compound & space group & method & result \\
\hline
ordered Sr0.5Ca1.5Ni & C2/m & r2SCAN+rVV10 & average QTAIM atomic volume of Sr 27.0 Å^3; average QTAIM atomic volume of Ca 27.4 Å^3; average QTAIM atomic volume of Ni 36.6 Å^3 \\
Ca2BiVO6 & Cmc21 & DFT-r2SCAN & average QTAIM atomic volume of Ca 12.1 Å^3; average QTAIM atomic volume of Bi 20.2 Å^3; average QTAIM atomic volume of V 7.6 Å^3; average QTAIM atomic volume of O 15.8 Å^3 \\
Zr3Ir2Zn intermetallic & Pmma & DFT-r2SCAN & average QTAIM atomic volume of Zr 13.8 Å^3; average QTAIM atomic volume of Ir 24.3 Å^3; average QTAIM atomic volume of Zn 18.3 Å^3 \\
Tl2ThCl6 (thallium thorium chloride) & P21/c & r2SCAN+rVV10 & average QTAIM atomic volume of Tl 31.2 Å^3; average QTAIM atomic volume of Th 19.7 Å^3; average QTAIM atomic volume of Cl 33.1 Å^3 \\
SrMnGa2Ge (strontium manganese gallium germanide) & P4/mmm & DFT-r2SCAN & average QTAIM atomic volume of Sr 19.6 Å^3; average QTAIM atomic volume of Mn 13.3 Å^3; average QTAIM atomic volume of Ga 22.9 Å^3; average QTAIM atomic volume of Ge 26.5 Å^3 \\
BCaNRu & P4/nmm & DFT-r2SCAN & average QTAIM atomic volume of Ca 11.9 Å^3; average QTAIM atomic volume of Ru 16.6 Å^3; average QTAIM atomic volume of B 6.1 Å^3; average QTAIM atomic volume of N 17.1 Å^3 \\
CuAuAl2 intermetallic & Pmm2 & DFT-r2SCAN & average QTAIM atomic volume of Cu 17.2 Å^3; average QTAIM atomic volume of Au 25.6 Å^3; average QTAIM atomic volume of Al 8.4 Å^3 \\
SrLaAu2 intermetallic & Amm2 & DFT-r2SCAN & average QTAIM atomic volume of Sr 19.7 Å^3; average QTAIM atomic volume of La 24.9 Å^3; average QTAIM atomic volume of Au 34.4 Å^3 \\
Sc2Ni2Sn3 & Cmcm & DFT-r2SCAN & average QTAIM atomic volume of Sc 12.5 Å^3; average QTAIM atomic volume of Ni 15.2 Å^3; average QTAIM atomic volume of Sn 26.9 Å^3 \\
Hf4FeCoP2 & Pm & DFT-r2SCAN & average QTAIM atomic volume of Hf 14.2 Å^3; average QTAIM atomic volume of Fe 17.3 Å^3; average QTAIM atomic volume of Co 16.9 Å^3; average QTAIM atomic volume of P 19.5 Å^3 \\
C16H12O3 & P21 & r2SCAN+rVV10 & average QTAIM atomic volume of C 9.6 Å^3; average QTAIM atomic volume of H 6.5 Å^3; average QTAIM atomic volume of O 16.1 Å^3 \\
CaNiSb & I41md & DFT-r2SCAN & average QTAIM atomic volume of Ca 14.4 Å^3; average QTAIM atomic volume of Ni 20.6 Å^3; average QTAIM atomic volume of Sb 32.9 Å^3 \\